Calculated properties

Task: estimate the r2SCAN ΔSCF on r2SCAN+rVV10 geometries result for a surface Ti atom (bonded to 5 O, and to O of the adsorbate; 1.5 Å below the adsorbate-free surface's top heavy atom) beside the adsorbed product of the step O-H* + MoO2Cl2 → O-MoO2Cl* + HCl on hydroxylated anatase TiO2(001) at a terminal OH coverage of 4.7 nm⁻² (coverage 0.78 × 10¹⁴ cm⁻²) (remark: its lab check passed, but had no case like this; the real surface's full reconstruction is left out; the product may have lower forms; less sure for a transition metal in a compound).
Answer: Ti 2p3/2 binding energy shift relative to the substrate peak 0.02 eV, Ti 2p3/2 core-level shift excluding final-state screening, relative to the same line of the substrate -0.11 eV and final-state component of the Ti 2p3/2 CLS (referenced to the substrate line) 0.13 eV